A surface Hf atom (bonded to 6 O, and to N of the adsorbate; 1.8 Å below the adsorbate-free surface's top heavy atom; one of 2 alike) beside the adsorbed product of the step O-H* + Sn(NMe2)4 → O-Sn(NMe2)3* + HNMe2 on hydroxylated monoclinic HfO2(-111), with 2.3 terminal OH and 2.3 bridging OH per nm² (coverage 0.76 per nm²) was studied in PBEsol ΔSCF on r2SCAN+rVV10 geometries (remark: its lab check passed, but had no case like this; the product may have lower forms; less sure, as electrons probably drifted into a level that the hole pulls down; less sure for a transition metal in a compound), where its core-level Hf 4f7/2 binding-energy shift (relative to the substrate's own line) equals 0.04 eV.